Simulation summary

r2SCAN-D4//ωB97X-D3(BJ) gives the product complex (PC) for the ligand exchange AlH(CH$_3$)$_2$(g) + Si$_2$H$_6$(g) → AlH$_2$(CH$_3$)(g) + CH$_3$SiH$_2$SiH$_3$(g) (S = 0) (remark: not checked against measurements) an enthalpy change from the free reactants at 298 K of -25.1 kJ/mol. ωB97M-V//ωB97X-D3(BJ) gives the product complex of the gas-phase reaction Ru(C2H5)Cp(CO)2 + SiH(OSiH3)3 → RuHCp(CO)2 + Si(OSiH3)3(CH2CH3) (singlet; second reactant: a molecular model of a hydride; surface modeled: silica) (remark: not checked against measurements) an enthalpy change from the free reactants at 298 K of -108.6 kJ/mol. r2SCAN-D4//ωB97X-D3(BJ) gives the exit-channel complex of the gas-phase TiF4 + AlCl3 → TiClF3 + AlCl2F ligand exchange (multiplicity: singlet) (remark: not checked against measurements) an enthalpy change from the free reactants at 298 K of -113.6 kJ/mol. r2SCAN-D4//ωB97X-D3(BJ) predicts that the reactant complex of the gas-phase ligand exchange MoOF4 + AlH3 → MoH(O)F3 + AlH2F (singlet) (remark: not checked against measurements) has an enthalpy change from the free reactants at 298 K of -72.6 kJ/mol. PW6B95-D3(BJ)//ωB97X-D3(BJ) gives the product complex of the gas-phase protolysis Rh(cod)Cp + CH3OH → Rh(CH3O)(cod) + CpH (singlet; cod: 1,5-cyclooctadiene) (remark: not checked against measurements) an enthalpy change from the free reactants at 298 K of 88.6 kJ/mol. PBE0-D3(BJ)//ωB97X-D3(BJ) gives the reactant complex for MoCl$_5$ + cyclo[NHSiH$_2$NHSiH$_2$] → Mo(NHSiH$_2$NHSiH$_2$Cl)Cl$_4$ in the gas phase (doublet; second reactant: a molecular model of a silazane ring of two Si; surface modeled: silicon nitride) (remark: not checked against measurements; a structure keeps a stray imaginary mode) an enthalpy change from the free reactants at 298 K of -91.9 kJ/mol. PBE0-D3(BJ)//ωB97X-D3(BJ) predicts that an intermediate of the gas-phase insertion Ti(CH3)Cl3 + SiH2 → Ti(SiH2Cl)(CH3)Cl2 (singlet, with both the old and the new bonds) (remark: not checked against measurements) has an enthalpy change from the free reactants at 298 K of -149.0 kJ/mol. PW6B95-D3(BJ)//ωB97X-D3(BJ) gives the reactant complex of the gas-phase abstraction Pt(CH3)2(cod) + OH → Pt(CH2)(CH3)(cod) + H2O (doublet; cod: 1,5-cyclooctadiene) (remark: not checked against measurements) an enthalpy change from the free reactants at 298 K of -89.6 kJ/mol. ωB97M-V//ωB97X-D3(BJ) gives the reactant complex of the gas-phase abstraction MoO2Br2 + SiCl3 → MoO2Br + SiBrCl3 (doublet) (remark: not checked against measurements) an enthalpy change from the free reactants at 298 K of -19.9 kJ/mol. PBE0-D3(BJ)//ωB97X-D3(BJ) predicts that the reactant complex of the gas-phase reaction SiCl3(CH2CH2CH3) + Si(OH)(OSiH3)3 → SiCl2(OH)(CH2CH2CH3) + SiCl(OSiH3)3 (singlet; second reactant: a molecular model of a lone silanol; surface modeled: silica) (remark: not checked against measurements) has an enthalpy change from the free reactants at 298 K of -25.5 kJ/mol. r2SCAN-D4//ωB97X-D3(BJ) predicts that the reactant complex of the gas-phase oxidative addition Ru(C2H5)Cp(CO) + HCl → RuH(C2H5)CpCl(CO) (S = 0) (remark: not checked against measurements) has an enthalpy change from the free reactants at 298 K of -30.5 kJ/mol. PBE0-D3(BJ)//ωB97X-D3(BJ) gives the product complex of the gas-phase ligand exchange Ir(C2H4)2Cp + Al(CH3)3 → Ir(C2H4)2(CH3) + Al(CH3)2Cp (S = 0) (remark: not checked against measurements) an enthalpy change from the free reactants at 298 K of 18.4 kJ/mol. PBE0-D3(BJ)//ωB97X-D3(BJ) gives the reactant complex of the gas-phase reaction Ru(C2H5)Cp(CO) + Si(OH)(OSiH3)3 → RuH(OSi(OSiH3)3)(C2H5)Cp(CO) (singlet; second reactant: a molecular model of a lone silanol; surface modeled: silica) (remark: not checked against measurements) an enthalpy change from the free reactants at 298 K of -47.1 kJ/mol. r2SCAN-D4//ωB97X-D3(BJ) gives the gas-phase MoO$_2$Br$_2$···SiF(OH)(OSiH$_3$)$_2$ prereaction complex leading to MoO(OSiF(OSiH$_3$)$_2$)(OH)Br$_2$ (singlet; second reactant: a molecular model of a silanol beside a fluoride; surface modeled: silica) (remark: not checked against measurements) an enthalpy change from the free reactants at 298 K of -29.8 kJ/mol. ωB97M-V//ωB97X-D3(BJ) predicts that the reactant complex of the gas-phase ligand exchange MoO2Cl2 + SiH3N(CH3)2 → MoO2(N(CH3)2)Cl + SiH3Cl (S = 0) (remark: not checked against measurements) has an enthalpy change from the free reactants at 298 K of -62.9 kJ/mol. PBE0-D3(BJ)//ωB97X-D3(BJ) gives the reactant complex of the gas-phase protolysis WOF4 + HCOOH → WO(HCOO)F3 + HF (singlet) (remark: not checked against measurements) an enthalpy change from the free reactants at 298 K of -81.7 kJ/mol. PBE0-D3(BJ)//ωB97X-D3(BJ) predicts that the reactant complex of the gas-phase oxygen transfer Co(CO)3 + N2O → CoO(CO)3 + N2 (doublet state) (remark: not checked against measurements; spin-contaminated) has an enthalpy change from the free reactants at 298 K of -28.5 kJ/mol. PW6B95-D3(BJ)//ωB97X-D3(BJ) gives the reactant complex of the gas-phase abstraction Mo((CH3)3CN)2(N(CH3)2)2 + H → Mo(CH3C(CH2)(CH3)N)((CH3)3CN)(N(CH3)2)2 + H2 (doublet state) (remark: not checked against measurements) an enthalpy change from the free reactants at 298 K of -48.5 kJ/mol. PW6B95-D3(BJ)//ωB97X-D3(BJ) gives the reactant complex of the gas-phase ligand exchange Pt(acac)2 + Zn(C2H5)2 → Pt(C2H5)(acac) + Zn(C2H5)(acac) (singlet; acac: acetylacetonate) (remark: not checked against measurements) an enthalpy change from the free reactants at 298 K of -53.4 kJ/mol. ωB97M-V//ωB97X-D3(BJ) predicts that the reactant complex of the gas-phase abstraction Ru(chd)(CO)3 + Cl → Ru(cyclo[CH2CHCHCHCHCH])(CO)3 + HCl (doublet; chd: 1,3-cyclohexadiene) (remark: not checked against measurements) has an enthalpy change from the free reactants at 298 K of -143.7 kJ/mol. r2SCAN-D4//ωB97X-D3(BJ) gives the pre-reaction complex of the gas-phase reaction CH$_3$CH$_2$SH + Si(O)(OSiH$_3$)$_3$ → CH$_3$CHSH + Si(OH)(OSiH$_3$)$_3$ (doublet; second reactant: a molecular model of a non-bridging oxygen, which is an Si-O radical; surface modeled: silica) (remark: not checked against measurements) an enthalpy change from the free reactants at 298 K of -84.2 kJ/mol. PW6B95-D3(BJ)//ωB97X-D3(BJ) gives the gas-phase complex formed between MoO$_2$F$_2$ and N$_2$H$_4$ prior to the addition step that gives MoO(NH$_2$NH)(OH)F$_2$ (S = 0) (remark: not checked against measurements) an enthalpy change from the free reactants at 298 K of -93.5 kJ/mol. PW6B95-D3(BJ)//ωB97X-D3(BJ) predicts that the gas-phase Rh(CH2CHCH2)(CO)2···AlCl3 adduct formed prior to ligand exchange to RhCl(CO)2 and Al(CH2CHCH2)Cl2 (multiplicity: singlet) (remark: not checked against measurements) has an enthalpy change from the free reactants at 298 K of -106.1 kJ/mol. r2SCAN-D4//ωB97X-D3(BJ) predicts that the reactant complex of the gas-phase ligand exchange CoCp2 + AlH3 → CoHCp + AlH2Cp (doublet state) (remark: not checked against measurements) has an enthalpy change from the free reactants at 298 K of -23.4 kJ/mol. PBE0-D3(BJ)//ωB97X-D3(BJ) gives an intermediate of the gas-phase ligand exchange ReCl5 + AlH3 → ReHCl4 + AlH2Cl (triplet, with both the old and the new bonds, off the path) (remark: not checked against measurements; strong spin-orbit coupling is left out) an enthalpy change from the free reactants at 298 K of -155.8 kJ/mol. PW6B95-D3(BJ)//ωB97X-D3(BJ) predicts that the product complex (PC) for the ligand exchange HfF$_4$(g) + SiH$_2$Cl$_2$(g) → HfClF$_3$(g) + SiH$_2$ClF(g) (S = 0) (remark: not checked against measurements) has an enthalpy change from the free reactants at 298 K of -57.8 kJ/mol. PW6B95-D3(BJ)//ωB97X-D3(BJ) gives the product complex for the gas-phase silylation reaction NbF$_5$ + SiHCl$_3$ → Nb(SiCl$_3$)F$_4$ + HF (S = 0) (remark: not checked against measurements) an enthalpy change from the free reactants at 298 K of 118.2 kJ/mol. PW6B95-D3(BJ)//ωB97X-D3(BJ) predicts that the initial complex formed between ScBr$_3$ and SiCl$_2$ in the gas phase en route to the insertion product Sc(SiBrCl$_2$)Br$_2$ (S = 0) (remark: not checked against measurements) has an enthalpy change from the free reactants at 298 K of -126.9 kJ/mol. r2SCAN-D4//ωB97X-D3(BJ) gives the reactant complex of the gas-phase abstraction Ru(dmbd)(CO)3 + NH2 → Ru(CH3C(CH2)C(CH2)CH2)(CO)3 + NH3 (doublet; dmbd: 2,3-dimethylbutadiene) (remark: not checked against measurements) an enthalpy change from the free reactants at 298 K of -14.6 kJ/mol. PW6B95-D3(BJ)//ωB97X-D3(BJ) predicts that the product complex of the gas-phase reaction Al(CH3)3 + Si(OCH3)(OSiH3)3 → Al(CH3O)(CH3)2 + Si(CH3)(OSiH3)3 (singlet; second reactant: a molecular model of a methoxy group; surface modeled: silica) (remark: not checked against measurements) has an enthalpy change from the free reactants at 298 K of -123.5 kJ/mol. PW6B95-D3(BJ)//ωB97X-D3(BJ) predicts that the product complex of the gas-phase reaction Hf(CH3O)3Cp + SiF(OH)(OSiH3)2 → Hf(OSiF(OSiH3)2)(CH3O)2Cp + CH3OH (singlet; second reactant: a molecular model of a silanol beside a fluoride; surface modeled: silica) (remark: not checked against measurements) has an enthalpy change from the free reactants at 298 K of -90.9 kJ/mol. ωB97M-V//ωB97X-D3(BJ) predicts that an intermediate complex in the gas-phase oxidative addition reaction of RhCl(PF3)2 with H2 yielding RhH2Cl(PF3)2 (2S+1 = 1, both reactant-side and product-side bonds present) (remark: not checked against measurements) has an enthalpy change from the free reactants at 298 K of -45.5 kJ/mol.